Simulation summary

Crystal & Space group & System & Functional & Remark & Result & measured \\
\hline
(11-20) rhombohedral ordered Mg₀.₅Cd₀.₅Te surface & R3m, No. 160 & d_slab = 9.3 Å & PBE & - & specific surface energy 0.25 J/m^2 & - \\
monoclinic BiSb₃Te₆ & Cm, No. 8 & - & PBE+D3(BJ) & doubtful: the average over energy may be far from the value at the Fermi level itself, and can even change the other way & density of states within about 0.4 eV of the Fermi energy 0.179 states/eV per atom & - \\
Ta5WC6 & Cmmm & - & PET-OMAD-S (machine-learned potential) & without LO-TO splitting & top zone-centre optical mode 663 1/cm & - \\
CaZnCd2O4 & P-42m & - & PBE & - & heat of formation -1.53 eV per atom & - \\
orthorhombic indium gallium antimonide InGa₆Sb₇ & Imm2, No. 44 & - & MACE-MPA-0 (machine-learned potential) & - & heat of formation -0.15 eV per atom & - \\
AgCu5Sn2 & Amm2 & - & PBEsol & - & lattice constant a 4.303 Å; b lattice parameter 5.642 Å; c lattice constant 9.641 Å & - \\
trigonal PtSeTe & P3m1, No. 156 & - & r2SCAN & - & density of states within about 0.4 eV of the Fermi energy 0.292 states/eV per atom & - \\
monoclinic lanthanum titanium silicide LaTi₃Si₄ & Pm, No. 6 & - & PBE & - & density of states within about 0.4 eV of the Fermi energy 0.637 states/eV per atom & - \\
(110) zinc-blende aluminum monophosphide surface & F-43m, No. 216 & d_slab = 3.9 Å & TPSS & - & ionization potential 6.10 eV & - \\
LaYO3 & P21/m & (010) surface, 5.6 Å film & LDA & - & average nearest-neighbor distance ⟨dNN⟩ 2.186 Å; height difference between the highest and lowest nuclei in the film 4.110 Å; closest atom–atom distance 2.110 Å & - \\
δ-AuSn & - & - & BLYP & - & density of states within about 0.4 eV of the Fermi energy 0.343 states/eV per atom & - \\
(110) cubic thorium monosulphide surface & Fm-3m, No. 225 & d_slab = 4.0 Å & r2SCAN & doubtful & density of states within about 0.2 eV of the Fermi energy 1.001 states/eV per atom & - \\
Sc2InGaN4 & P21/m & (010) surface, 4.7 Å film & PBEsol & - & ionization potential 4.25 eV & - \\
rhombohedral tin bismuth niobium oxide Sn₂BiNbO₆ & R3, No. 146 & ultrathin sheet, 2 ML & r2SCAN+rVV10 & - & average electron effective mass 1.26 m_0 & - \\
(110) tetragonal intermetallic CuPt surface & P4/mmm, No. 123 & d_slab = 9.8 Å & LDA & doubtful: it includes the strain energy of another functional's geometry & specific surface energy 2.27 J/m^2 & - \\
monoclinic intermetallic MnFe₅ & P2/m, No. 10 & - & MACE-MPA-0 (machine-learned potential) & - & heat of formation 0.04 eV per atom & - \\
trigonal Sn₃Ge₂Si & P3m1, No. 156 & N on the Si site (N_Si), on 1 of 4 sublattice sites & PBE & - & ΔE_sub 1.54 eV & - \\
rhombohedral platinum telluride PtTe & R-3m, No. 166 & In on the Pt site (In_Pt), on 1 of 14 sublattice sites & PBE & doubtful: it includes the strain energy of another functional's geometry & ΔE_sub 0.54 eV & - \\
trigonal ordered Mg₀.₅Zn₀.₅Se & P3m1, No. 156 & neutral native Zn interstitial (Znᵢ), 36 atoms/cell & HSE06 & - & computed largest eigenvalue gap in the neighborhood of the Fermi level 1.326 eV; computed ε(lowest unoccupied) − ε(highest occupied) 1.304 eV & - \\
tetragonal intermetallic Mn₂FeCo & P4mm, No. 99 & - & PBE & - & K0 182 GPa & - \\
triclinic ordered Sn₀.₀₆₂₅Si₀.₄₃₇₅Ge₀.₅ & P1, No. 1 & B on the Si site (B_Si) (site 2 of 7), on 1 of 14 sublattice sites & PBE & - & lattice constant a 3.943 Å; b lattice parameter 6.904 Å; c lattice constant 13.80 Å; mean dopant-site bond length (CN = 4) 2.150 Å; volume change per atom -2.742 % & - \\
r-BN & R3m & sheet, 2 layers & LDA & - & cleavage energy 0.16 J/m^2 & - \\
Li & Im-3m & (110) surface, 12.1 Å film & r2SCAN & - & computed Eg 0.00 eV & bulk Li (bcc, Im-3m): band gap 0 eV (a metal, no gap) \\
monoclinic GeSi₂O₆ & C2, No. 5 & - & r2SCAN+rVV10 & - & computed largest eigenvalue gap in the neighborhood of the Fermi level 5.514 eV; computed ε(lowest unoccupied) − ε(highest occupied) 5.514 eV & - \\